Simulation summary

tetragonal BaLa<sub>5</sub>Se<sub>8</sub> (I-4) was studied in r²SCAN+rVV10, where its mean Bader basin volume (Ba) equals 24.6 Å³, its mean Bader basin volume (La) equals 21.9 Å³ and its mean Bader basin volume (Se) equals 31.1 Å³. monoclinic KHg(SCN)<sub>3</sub> (P2<sub>1</sub>/m) was studied in DFT-r2SCAN, where its mean Bader basin volume (K) equals 21.2 Å³, its mean Bader basin volume (Hg) equals 24.1 Å³, its mean Bader basin volume (C) equals 11.4 Å³, its mean Bader basin volume (N) equals 23.1 Å³ and its mean Bader basin volume (S) equals 27.1 Å³.